First-principles data

Compound	Space group	System	measured	Theory	Remark	Result
dialuminum triselenide	Cc, No. 9	-	density = 3.91 g/cm³ (monoclinic)	PBEsol	-	unit-cell parameter a 11.67 Å; lattice parameter b 6.702 Å; unit-cell edge length c 7.326 Å; volumetric mass density 3.935 g/cm3; average nearest-neighbour interatomic distance 2.367 Å; β (conventional cell) 121.0 deg
C1 N3 Zr4	R-3m, No. 166	-	-	PW91	-	N(E) within ~0.2 eV of E_F 0.292 states/eV per atom
Ge1 N4 Pb2 Zr1	Cm, No. 8	(100) plane strained biaxially by -1%	-	PBEsol	-	unit-cell parameter a 9.687 Å; lattice parameter b 5.870 Å; unit-cell edge length c 5.354 Å; volumetric mass density 8.205 g/cm3; average nearest-neighbour interatomic distance 2.003 Å; shortest N–neighbor distance in the first coordination shell 1.834 Å
Ag1 Al1 Co2	P-6m2, No. 187	-	-	WC	-	ΔE_f 0.1 eV/atom
Sn3PtS8	R-3m	-	-	PBEsol	-	unit-cell parameter a 7.307 Å; unit-cell edge length c 17.54 Å; volumetric mass density 4.961 g/cm3; average nearest-neighbour interatomic distance 2.462 Å; shortest Pt–neighbor distance in the first coordination shell 2.383 Å; maximum first-shell bond length around platinum 2.383 Å
C2 N3 Ti5	I4/mmm, No. 139	+3% uniaxial strain parallel to [001]	-	GFN1-xTB (tight binding)	-	strain energy per atom 8.343 meV atom⁻¹; uniaxial tensile stress (negative in compression) 8.865 GPa
Nb1 S7 Se1 W3	P3m1, No. 156	-	-	PBEsol	-	N(E) within ~0.4 eV of E_F 0.188 states/eV per atom
F4 Ni3 O2	Pmn2₁, No. 31	-	-	PBE	not the ground state	volume 10 Å³ per atom